Within LDA, polar orthorhombic (Pca21) HfO2 with Ti on 12.5% of the cation sites (clamped to the polar phase's (001) plane at +2% biaxial strain, in its own lowest orientation, one quasi-random Hf28Ti4O64 cell) (remark: not checked against measurements) is found to have an energy relative to the polar orthorhombic Pca2_1 film of -13.1 meV per formula unit. Within PBEsol, Ba-doped monoclinic Hf0.5Zr0.5O2 (P21/c) with Ba on 3.12% of cation sites and charge-compensating vacancies on 1.56% of O sites (epitaxially strained to the (111) plane of the polar phase at +3% biaxial strain, in its own lowest-energy orientation, single Zr16Hf15BaO63 SQS) (remark: not checked against measurements) is found to have an energy relative to the polar orthorhombic Pca2_1 film of -48.3 meV per formula unit. P42/nmc-phase Hf0.5Zr0.5O2 whose cation sites are 12.5% Y and whose O sites are 3.12% vacant, the vacancies compensating the dopant (epitaxially strained to the (111) plane of the polar phase at -2% biaxial strain, in its own lowest-energy orientation, single Hf14Zr14Y4O62 SQS) was studied in r2SCAN (remark: the same calculation in r2SCAN+rVV10 missed its lab check), where its energy relative to the polar orthorhombic Pca2_1 film equals -16.7 meV per formula unit. Within r²SCAN+rVV10, P42/nmc-phase HfO2 whose cation sites are 6.25% Lu and whose O sites are 1.56% vacant, the vacancies compensating the dopant (epitaxially strained to the (111) plane of the polar phase at -2% biaxial strain, in its own lowest-energy orientation, single Hf30Lu2O63 SQS) (remark: this method missed its lab check; the tetragonal cell is distorted, and is tetragonal only on average) is found to have an energy relative to the polar orthorhombic Pca2_1 film of 24.4 meV per formula unit. the P21/c monoclinic phase of ZrO2 with Sn dopants occupying 6.25% of cation sites (epitaxially strained to the (001) plane of the polar phase at -2% biaxial strain, in its own lowest-energy orientation, single Zr30Sn2O64 SQS) was studied in PBEsol (remark: not checked against measurements), where its energy relative to the polar orthorhombic Pca2_1 film equals -39.5 meV per formula unit. P42/nmc-phase ZrO2 whose cation sites are 6.25% Er and whose O sites are 1.56% vacant, the vacancies compensating the dopant (epitaxially strained to the (111) plane of the polar phase at -2% biaxial strain, in its own lowest-energy orientation, single Zr30Er2O63 SQS) was studied in LDA (remark: the same calculation in r2SCAN+rVV10 missed its lab check), where its energy relative to the polar orthorhombic Pca2_1 film equals -37.9 meV per formula unit. Within LDA, Sr-doped monoclinic Hf0.5Zr0.5O2 (P21/c) with Sr on 3.12% of cation sites and charge-compensating vacancies on 1.56% of O sites (epitaxially strained to the (001) plane of the polar phase at -1% biaxial strain, in its own lowest-energy orientation, single Zr16Hf15SrO63 SQS) (remark: not checked against measurements) is found to have an energy relative to the polar orthorhombic Pca2_1 film of -20.1 meV per formula unit. Within LDA, P42/nmc-phase ZrO2 whose cation sites are 6.25% Lu and whose O sites are 1.56% vacant, the vacancies compensating the dopant (epitaxially strained to the (111) plane of the polar phase at +2% biaxial strain, in its own lowest-energy orientation, single Zr30Lu2O63 SQS) (remark: the same calculation in r2SCAN+rVV10 missed its lab check) is found to have an energy relative to the polar orthorhombic Pca2_1 film of -12.5 meV per formula unit. Within r²SCAN+rVV10, antipolar orthorhombic (Pbca) ZrO2 with In on 6.25% of the cation sites and compensating vacancies on 1.56% of the O sites (clamped to the polar phase's (111) plane at 0% biaxial strain, in its own lowest orientation, one quasi-random Zr30In2O63 cell) (remark: not checked against measurements) is found to have an energy relative to the polar orthorhombic Pca2_1 film of -10.6 meV per formula unit. Within LDA, O-deficient, N-doped tetragonal HfO2 (P42/nmc) with 3.12% N on anion sites and 1.56% compensating vacancies on O sites (in its most stable orientation for a coherent match to the (111) plane of the polar polymorph under +2% biaxial strain, Hf32O61N2 supercell) (remark: the same calculation in r2SCAN+rVV10 missed its lab check; the tetragonal cell is distorted, and is tetragonal only on average) is found to have an energy relative to the polar orthorhombic Pca2_1 film of 16.4 meV per formula unit. Within r²SCAN+rVV10, Hf0.5Zr0.5O2:Zn (Pca2₁, 3.12% cation-site substitution, 1.56% of O sites vacant for charge balance) (epitaxially strained to the (111) plane of the polar phase at -2% biaxial strain, in its own lowest-energy orientation, single Zr16Hf15ZnO63 SQS) (remark: not checked against measurements) is found to have an energy relative to the polar orthorhombic Pca2_1 film of 0.0 meV per formula unit. the P21/c monoclinic phase of ZrO2 with Ti dopants occupying 12.5% of cation sites (epitaxially strained to the (111) plane of the polar phase at -2% biaxial strain, in its own lowest-energy orientation, single Zr28Ti4O64 SQS) was studied in r²SCAN+rVV10 (remark: not checked against measurements; the monoclinic phase is strongly distorted), where its energy relative to the polar orthorhombic Pca2_1 film equals -6.5 meV per formula unit. antipolar orthorhombic (Pbca) Hf0.5Zr0.5O2 with Sr on 6.25% of the cation sites and compensating vacancies on 3.12% of the O sites (clamped to the polar phase's (001) plane at 0% biaxial strain, in its own lowest orientation, one quasi-random Hf15Zr15Sr2O62 cell) was studied in LDA (remark: not checked against measurements), where its energy relative to the polar orthorhombic Pca2_1 film equals -19.3 meV per formula unit. Within HSE06 on r²SCAN+rVV10 geometries, polar orthorhombic (Pca21) HfO2 with Ca on 6.25% of the cation sites and compensating vacancies on 3.12% of the O sites (clamped to the polar phase's (001) plane at +2% biaxial strain, in its own lowest orientation, one quasi-random Hf30Ca2O62 cell) (remark: not checked against measurements) is found to have an energy relative to the polar orthorhombic Pca2_1 film of -13.6 meV per formula unit. polar orthorhombic (Pca21) HfO2 with In on 6.25% of the cation sites and compensating vacancies on 1.56% of the O sites (clamped to the polar phase's (111) plane at +2% biaxial strain, in its own lowest orientation, one quasi-random Hf30In2O63 cell) was studied in r²SCAN+rVV10 (remark: not checked against measurements), where its energy relative to the polar orthorhombic Pca2_1 film equals 0.0 meV per formula unit. HfO2:Sr (Pca2₁, 6.25% cation-site substitution, 3.12% of O sites vacant for charge balance) (epitaxially strained to the (111) plane of the polar phase at 0% biaxial strain, in its own lowest-energy orientation, single Hf30Sr2O62 SQS) was studied in LDA (remark: not checked against measurements), where its energy relative to the polar orthorhombic Pca2_1 film equals 0.0 meV per formula unit. tetragonal (P42/nmc) HfO2 with Mg on 6.25% of the cation sites and compensating vacancies on 3.12% of the O sites (clamped to the polar phase's (111) plane at 0% biaxial strain, in its own lowest orientation, one quasi-random Hf30Mg2O62 cell) was studied in HSE06 on r²SCAN+rVV10 geometries (remark: the same calculation in r2SCAN+rVV10 missed its lab check; the tetragonal cell is distorted, and is tetragonal only on average), where its energy relative to the polar orthorhombic Pca2_1 film equals 17.1 meV per formula unit. Within HSE06 on r²SCAN+rVV10 geometries, monoclinic (P21/c) Hf0.5Zr0.5O2 with Ga on 12.5% of the cation sites and compensating vacancies on 3.12% of the O sites (clamped to the polar phase's (001) plane at -2% biaxial strain, in its own lowest orientation, one quasi-random Hf14Zr14Ga4O62 cell) (remark: not checked against measurements) is found to have an energy relative to the polar orthorhombic Pca2_1 film of -57.3 meV per formula unit. Sc-doped monoclinic HfO2 (P21/c) with Sc on 12.5% of cation sites and charge-compensating vacancies on 3.12% of O sites (epitaxially strained to the (111) plane of the polar phase at +2% biaxial strain, in its own lowest-energy orientation, single Hf28Sc4O62 SQS) was studied in PBEsol (remark: not checked against measurements), where its energy relative to the polar orthorhombic Pca2_1 film equals -2.4 meV per formula unit. Within LDA, vacancy-compensated Mg-doped Hf0.5Zr0.5O2 in the antipolar Pbca structure, 6.25% Mg on cation sites, 3.12% V_O on O sites (epitaxially strained to the (111) plane of the polar phase at 0% biaxial strain, in its own lowest-energy orientation, single Hf15Zr15Mg2O62 SQS) (remark: not checked against measurements) is found to have an energy relative to the polar orthorhombic Pca2_1 film of -13.4 meV per formula unit. Gd-doped monoclinic HfO2 (P21/c) with Gd on 6.25% of cation sites and charge-compensating vacancies on 1.56% of O sites (epitaxially strained to the (111) plane of the polar phase at +3% biaxial strain, in its own lowest-energy orientation, single Hf30Gd2O63 SQS) was studied in r²SCAN+rVV10 (remark: not checked against measurements), where its energy relative to the polar orthorhombic Pca2_1 film equals -35.8 meV per formula unit. P42/nmc-phase HfO2 whose cation sites are 6.25% Y and whose O sites are 1.56% vacant, the vacancies compensating the dopant (epitaxially strained to the (001) plane of the polar phase at -2% biaxial strain, in its own lowest-energy orientation, single Hf30Y2O63 SQS) was studied in r2SCAN (remark: the same calculation in r2SCAN+rVV10 missed its lab check), where its energy relative to the polar orthorhombic Pca2_1 film equals 39.7 meV per formula unit. Within HSE06 on r²SCAN+rVV10 geometries, vacancy-compensated Ba-doped ZrO2 in the antipolar Pbca structure, 6.25% Ba on cation sites, 3.12% V_O on O sites (epitaxially strained to the (001) plane of the polar phase at +2% biaxial strain, in its own lowest-energy orientation, single Zr30Ba2O62 SQS) (remark: not checked against measurements) is found to have an energy relative to the polar orthorhombic Pca2_1 film of -25.6 meV per formula unit. the nonpolar orthorhombic Pbcn polymorph of HfO2 at cation fractions of 6.25% Al and 6.25% Ta (epitaxially strained to the (001) plane of the polar phase at -2% biaxial strain, in its own lowest-energy orientation, single Hf28Al2Ta2O64 SQS) was studied in r2SCAN (remark: not checked against measurements), where its energy relative to the polar orthorhombic Pca2_1 film equals -48.2 meV per formula unit.